| Crystal | Space group | System | Method | Shortest distance from Ru to the nearest Ru [Å] | Shortest distance from Ru to the nearest W [Å] | Shortest distance from W to the nearest W [Å] |
|---|---|---|---|---|---|---|
| W | Im$\bar{3}$m | Ru randomly substituted for W, defect-to-lattice-site ratio 3.0:100 | PBEsol | 2.87 | 2.64 | 2.67 |